At the r2SCAN level, the recoil ejection of MoO from the surface of monolayer of MoS2, then modified (S replaced by O: 8.6 per nm²) (kick along the outward normal to the group MoO as a whole with ligands that it shared with its neighbours, which has 3 Mo-S, 2 Mo-O and 2 O-Mo bonds to the surface and whose Mo lies 1.63 Å below the highest atom, 1.40 nm² cell at 0 K) shows a mean length of its Mo-S bonds to the surface (before the kick) of 2.41 Å, a mean length of its Mo-O bonds to the surface (before the kick) of 2.15 Å, a mean length of its O-Mo bonds to the surface (before the kick) of 2.14 Å, a Mo-O bond length within the group (before the kick) of 2.07 Å, a total Bader charge of the group (before the kick) of 0.54 e and a Bader charge of the kicked Mo (before the kick) of 1.48 e.